DFT results

When a (10-10)-oriented Pb₃SeTe₂ surface (space group No. 164) (3.9-Å-thick slab) is calculated with DFT (LDA), the work function Φ is 4.41 eV.
When the (11-20) surface of PdAu (space group R-3m) (8.4 Å film) is calculated with DFT (LDA), the work function Φ is 5.45 eV.
When a (001)-oriented TiSiGe surface (space group No. 13) (6.0-Å-thick slab) is calculated with DFT (r2SCAN), the work function Φ is 4.74 eV.
When a (010)-oriented ordered Zr₁.₅Ti₀.₅N surface (space group No. 38) (15.4-Å-thick slab) is calculated with DFT (PBE), the work function Φ is 3.35 eV.
We ran DFT (PBEsol) on a (001) surface slab of silicon (~10 Å thick) and found that its work function Φ is 4.33 eV.
We ran DFT (PBEsol) on a (110)-oriented PdNiSi₂ surface (space group No. 25) (11.4-Å-thick slab) (remark: doubtful) and found that its work function Φ is 4.82 eV.
As measured, the (001) surface of Ta (Im-3m) has a work function of 4.15 eV (single crystal, (001) face). When a (001)-oriented tantalum metal surface (space group No. 229) (6.6-Å-thick slab) is calculated with AM05, the work function Φ is 3.77 eV.
We ran DFT (PBEsol) on a (11-20)-oriented CaMn₂P₂ surface (space group No. 164) (3.7-Å-thick slab) and found that its work function Φ is 3.79 eV.
In the lab, Au (fcc, Fm-3m) shows a work function of 5.47 eV (single crystal, (001) face). When a (001)-oriented gold surface (space group No. 139) (5.7-Å-thick slab) is calculated with DFT (LDA), the work function Φ is 5.20 eV.
We ran DFT (PBEsol) on the (110) surface of ZrTaC2 (space group P4/mmm) (4.6 Å film) and found that its work function Φ is 3.11 eV.
We ran DFT (PBE) on a (11-20)-oriented PbGe₂C surface (space group No. 187) (9.8-Å-thick slab) and found that its work function Φ is 3.94 eV.
When a (001)-oriented AuNiSn surface (space group No. 139) (6.3-Å-thick slab) is calculated with DFT (r2SCAN), the work function Φ is 4.56 eV.
When a freestanding sheet of SnGeH (F substitution at the outermost H sites) is calculated with DFT (LDA), the work function Φ is 7.02 eV.
When a (100) surface slab of hafnia (thickness ~7 Å, Se replacing the outermost O atoms) is calculated with PW91 (remark: doubtful), the work function Φ is 3.73 eV.
When a neutral As vacancy (site 3 of 3) in a sheet of Si2AsP (36-atom cell) is calculated with DFT (LDA) (remark: doubtful), the work function Φ is 5.19 eV.
We ran DFT (PBEsol) on a (10-10)-oriented PdNi surface (space group No. 166) (5.4-Å-thick slab) and found that its work function Φ is 4.91 eV.
When a (010)-oriented SrHfRu₄Si₄ surface (space group No. 12) (4.1-Å-thick slab) is calculated with optB88-vdW, the work function Φ is 4.36 eV.
We ran DFT (PBE) on a (110)-oriented L10-ordered MnGa surface (5.7-Å-thick slab) and found that its work function Φ is 4.38 eV.
When the (110) surface of B2 MgAg (space group Pm-3m) (13.9 Å film) is calculated with PBEsol+D3, the work function Φ is 4.13 eV.
In experiments on the (001) surface of Fe (Im-3m), the work function is 4.4 eV ((001) face, approximate value). When a (001)-oriented bcc iron surface (4.3-Å-thick slab) is calculated with DFT (r2SCAN), the work function Φ is 3.71 eV.
We ran DFT (r2SCAN) on a (010)-oriented W₂MoGeSi₅ surface (space group No. 8) (6.8-Å-thick slab) and found that its work function Φ is 4.30 eV.
We ran DFT (r2SCAN) on a (001)-oriented W₂Mo₅ surface (space group No. 12) (10.3-Å-thick slab) and found that its work function Φ is 3.93 eV.
We ran DFT (PBE) on a (010)-oriented ZrPtSi surface (space group No. 62) (7.8-Å-thick slab) and found that its work function Φ is 4.40 eV.
We ran DFT (r2SCAN) on a (001)-oriented TaW₂ surface (space group No. 69) (20.3-Å-thick slab) and found that its work function Φ is 4.93 eV.